Calculated properties

| Crystal | Symmetry | Case | Functional | Remark | Result |
|---|---|---|---|---|---|
| yttrium monobromide (YBr) | P-3m1 | sheet, 2 layers | vdW-DF | - | DOS near E_F (about ±0.2 eV) 1.427 states/eV per atom |
| monoclinic cobalt monogermanide | - | (100) surface, 11.4 Å film | r2SCAN | - | DOS near E_F (about ±0.2 eV) 0.624 states/eV per atom |
| AgNiSn2 | P-3m1 | - | LDA | - | DOS near E_F (about ±0.2 eV) 0.456 states/eV per atom; average Fermi velocity 7.407 10⁵ m/s |
| 2H-tantalum disulfide | P63/mmc | sheet, 2 layers | PBE | - | DOS near E_F (about ±0.2 eV) 0.732 states/eV per atom |
| GaAl3N3P | P3m1 | - | r2SCAN | - | DOS near E_F (about ±0.2 eV) 0.051 states/eV per atom |
| YScAs2 | P4/mmm | (110) surface, 5.6 Å film | PBEsol | doubtful | DOS near E_F (about ±0.2 eV) 0.039 states/eV per atom |
| ZrN | P63/mmc | - | LDA | - | DOS near E_F (about ±0.2 eV) 0.253 states/eV per atom |
| ordered Hf0.5Ti0.5Si2 | C2/m | (001) surface, 19.2 Å film | r2SCAN | - | DOS near E_F (about ±0.2 eV) 0.260 states/eV per atom |
| YPtGa | P-62m | (10-10) surface, 6.3 Å film | r2SCAN | - | DOS near E_F (about ±0.2 eV) 0.726 states/eV per atom |
| IrNi3 | R-3m | (11-20) surface, 5.2 Å film | r²SCAN+rVV10 | - | DOS near E_F (about ±0.2 eV) 1.108 states/eV per atom; spin polarization P close to the Fermi level -51.00 %; highest spin moment of any atom 1.031 Bohr magnetons |
| L12 Au3Ag | Pm-3m | (111) surface, 7.0 Å film | PBEsol | - | DOS near E_F (about ±0.2 eV) 0.465 states/eV per atom |
| PdNiGe2 | Pmn21 | (100) surface, 3.5 Å film | LDA | - | DOS near E_F (about ±0.2 eV) 0.649 states/eV per atom |